At the rev-vdW-DF2 level, the reaction SiH4* + Cl* → SiH3* + HCl* on Co/Si-terminated CoSi(100) precovered with 8.5 Cl per nm² (1.17 nm² surface supercell) (remark: this method missed its lab check on clean surfaces' barriers; the surface itself rearranges; the layer rearranges into a higher form than its reference, and a lower one may exist; the barrier may be too high, as the path starts above the reactants' lowest state) shows an activation energy relative to the separately adsorbed reactants of 1.94 eV. According to rev-vdW-DF2, CH2C adsorbed on NiAl(110) exposing both Al and Ni atoms has a net adsorbate charge (Bader partitioning of the electron density) of -1.30 e, an adsorption-induced work function change at a coverage of one adsorbate per 0.94 nm² of -0.21 eV and a largest harmonic frequency of the adsorbed species of 3027 1/cm. At the a collision-limit estimate on ωB97M-V//PBE0-D3(BJ) with Lindemann falloff level, the gas-phase reaction Al(CH3CH(CH3)O)(C2H5)2 → Al(C2H5)2 + CH3CH(CH3)O (remark: not checked against measurements) shows a lg(k_upper / s⁻¹) at 300 °C, 100 Pa of N2 of -25.3. At the transition-state theory with Eckart tunneling on PBE0-D3(BJ)//ωB97X-D3(BJ) level, the gas-phase oxidative addition Rh(acac)(CO) + N2H4 → Rh(acac)(NH2)2(CO) (acac: acetylacetonate) (remark: the same calculation in ωB97M-V missed its lab check on rates; spin-contaminated; may be far slower at low pressure) shows a base-10 logarithm of the limiting high-pressure rate constant k_∞ in cm³ molecule⁻¹ s⁻¹ at 100 °C of -20.0, a base-10 logarithm of the limiting high-pressure rate constant k_∞ in cm³ molecule⁻¹ s⁻¹ at 200 °C of -18.8, a base-10 logarithm of the limiting high-pressure rate constant k_∞ in cm³ molecule⁻¹ s⁻¹ at 300 °C of -18.0 and a base-10 logarithm of the limiting high-pressure rate constant k_∞ in cm³ molecule⁻¹ s⁻¹ at 400 °C of -17.4. According to r2SCAN on HSE06 geometries, interstitial C next to interstitial O in 4H-SiC (P63mc) (4H polytype, charge -1, spin 1/2, about Cs symmetry, nucleus: C with 1 C at 1.41 Å and 2 Si at 1.76 to 1.82 Å, part of the defect and with the most spin) (remark: in a test radical the isotropic part was over 25% off the all-electron value) has an isotropic ¹³C hyperfine coupling constant of 82.9 MHz and an anisotropic ¹³C HFC A_aniso (A∥ = A_iso + 2A_aniso) of 56.3 MHz. According to rev-vdW-DF2, an α-In2Se3 bilayer with inward-facing fourfold-coordinated sides along the AcBbA BcCaB → AcBbA CaAbC sliding path (biaxial strain ε = -4%, site order: bottom to top, uppercase = anion) (remark: not checked against measurements; a layer's own planes slip at some shifts, so it may keep its form only by symmetry) has an a (constrained to the lattice constant of an identically strained monolayer) of 3.894 angstrom, an electrostatic potential step change (top − bottom, in vacuum) of 33.5 mV and a half the magnitude of the change in 2D out-of-plane polarization on switching of 0.148 pC/m. According to harmonic transition-state theory on rev-vdW-DF2, the dissociation step *CC(O)C(O)O → *CCO + *CO2 on the (111) facet of Cu (remark: this method missed its lab check on barriers) has a 200 °C forward rate constant, log10(k/s⁻¹) of 12.7, a 300 °C forward rate constant, log10(k/s⁻¹) of 12.8, a 400 °C forward rate constant, log10(k/s⁻¹) of 13.0 and a log10 of the backward rate constant in site⁻¹ s⁻¹ at 300 °C and unit coverages of -3.7. At the r²SCAN level, a Fe-on-Si substitution in alpha-quartz SiO2 shows a nearest-neighbour distance d_NN of Fe (neighbour: O), charge +1 of 1.71 angstrom, an off-center displacement of Fe (charge state +1) of 0.06 angstrom, a nearest-neighbour distance d_NN of Fe (neighbour: O), charge 0 of 1.75 angstrom, an off-center displacement of Fe (charge state 0) of 0.09 angstrom, a nearest-neighbour distance d_NN of Fe (neighbour: O), charge -1 of 1.84 angstrom and an off-center displacement of Fe (charge state -1) of 0.15 angstrom. At the rev-vdW-DF2 level, atomic Cl adsorbed on Rh(111) precovered with 11.9 Zn per nm² (1.01 nm² cell) (remark: the surface itself rearranges; the layer rearranges into a higher form than its reference, and a lower one may exist) shows a d(Cl_ads–Zn_surf), shortest of 2.35 angstrom. According to r2SCAN on HSE06 geometries, F on O's site next to a vacancy of Ga in beta-Ga2O3 (C2/m) (charge 0, spin 1, on the Ga site with 4 O at a mean 1.84 Å and the O site with 3 Ga at a mean 1.91 Å, about C1 symmetry) has a combined contribution of all fluorine atoms to the net spin magnetisation of 0.00 electrons, a combined contribution of all gallium atoms to the net spin magnetisation of -0.05 electrons and a combined contribution of all oxygen atoms to the net spin magnetisation of 2.05 electrons. At the CCSD(T)//ωB97X-D3(BJ) level, the gas-phase dissociative ionization e⁻ + SiH2(NHMe2) → SiH2⁺ + HNMe2 + 2 e⁻ (remark: not checked against measurements) shows an E_th (thermochemical, 0 K) of 10.52 eV. At the HSE06 on r2SCAN geometries level, an O atom (bonded to 4 Ga; 3.26 Å from the defect) at interstitial H (charge +1; as a hydroxyl; nearest metals Ga at 2.5 Å, Ga at 2.5 Å, Zn at 2.5 Å, Zn at 2.5 Å and Ga at 2.6 Å) in amorphous Ga-Zn mixed oxide with a molar Ga-to-Zn ratio of 5:1 (remark: such values missed their lab check; a learned potential made the glass; includes a lasting rearrangement of the glass) shows a ¹⁷O quadrupolar coupling constant C_Q of -2.22 MHz. According to r2SCAN+rVV10, wurtzite-type AlN with yttrium substituted on 16.7% of the cation sites ((0001) film, 0% biaxial strain, one Al40Y8N48 SQS) has an effective coordination number of aluminum of 4.0, a mean bond distance of Al to its bonded neighbours of 1.907 angstrom, an effective coordination number of yttrium of 4.0, a mean bond distance of Y to its bonded neighbours of 2.208 angstrom, an effective coordination number of nitrogen of 3.7 and a mean bond distance of N to its bonded neighbours of 1.924 angstrom. According to r2SCAN+rVV10, AlN (wurtzite), Mg content 8.33% and Zr content 8.33% of cation sites (relaxed lattice parameters and positions (zero stress), one Al40Mg4Zr4N48 SQS, no configurational averaging) has a mean q_B(Al) of 2.50 e, a mean q_B(Mg) of 1.69 e, a mean q_B(Zr) of 2.29 e and a mean q_B(N) of -2.41 e. At the RPBE//rev-vdW-DF2 level, SiHCH3(ads) → CH3(ads) + SiH(ads) on mixed-terminated (Ni/Si) NiSi(111) shows an activation energy from the adsorbed reactant of 1.14 eV. At the r²SCAN level, L12 ZrRh3 shows a unit-cell parameter a of 3.930 angstrom. As measured, it has a = 3.921 Å (Cu3Au type).